crystal & space group & case & theory & remark & result \\
\hline
IrRh2Al3 & Cmmm & - & PBE & - & density of states within about 0.2 eV of the Fermi level 0.303 states/eV per atom; Drude plasma energy (mean over directions) 4.550 eV; resistivity times mean free path, ρλ (mean over directions) 18.33 10⁻¹⁶ Ω m² \\
MoReP2Cl2 & Cm & - & PBE & - & density of states within about 0.2 eV of the Fermi level 0.473 states/eV per atom \\
MgLi2 & Fd-3m & +2% biaxial strain in the (001) plane, other dimensions held & PBE & - & density of states within about 0.2 eV of the Fermi level 0.535 states/eV per atom \\
CuSn4 & Ccce & -3% uniaxial strain along [010], other dimensions held & WC & doubtful & density of states within about 0.2 eV of the Fermi level 0.444 states/eV per atom \\
Cu2FCl & P4/mmm & at 8 GPa & PBE & doubtful & density of states within about 0.2 eV of the Fermi level 0.041 states/eV per atom \\
B2 W0.5Mo0.5 & - & - & PBEsol & - & density of states within about 0.2 eV of the Fermi level 0.536 states/eV per atom \\
Ni2SeO & P4/mmm & - & PBE & - & density of states within about 0.2 eV of the Fermi level 0.823 states/eV per atom; mean Fermi velocity 4.431 10⁵ m/s; spin polarisation near the Fermi level -17.01 %; largest spin moment on one atom 0.814 μB \\
Co2NiSi6 & P-3m1 & -1.5% biaxial strain in the (0001) plane & r2SCAN+rVV10 & - & density of states within about 0.2 eV of the Fermi level 0.201 states/eV per atom \\